formula & space group & case & functional & result \\
\hline
AuCs3I2 & P-3m1, trigonal & against: Si & G0W0 from r²SCAN & computed Eg (G0W0) 5.28 eV \\
CaF2-type Al2Pt & - & - & r2SCAN & vF (rms) 10.79 10⁵ m/s; plasma frequency for light polarized along a 8.19 eV; plasma frequency along the b axis 8.19 eV; ħω_p,c 8.19 eV \\
Os4Mn3Si & Im-3m, cubic & (1 0 0)-oriented surface & r2SCAN & surface energy σ 2.93 J/m^2 \\
(CO2)(SO2F2) & P-421m & (112) surface & r²SCAN+rVV10 & surface energy σ 0.12 J/m^2 \\
BiSe & P-3m1, trigonal & - & r²SCAN+D4 & magnetization M 0.00 μB per atom \\
Ca3Mo2O9 & Pnma & - & HSE06 & computed Eg (direct) 4.09 eV; computed band gap including spin-orbit coupling 4.09 eV \\
Sb3AsS6 & Pmc21, orthorhombic & - & HSE06 with spin-orbit coupling & computed band gap 1.42 eV \\
V3LaO9 & P21/m, monoclinic & - & r2SCAN & magnetization M 0.00 μB per atom \\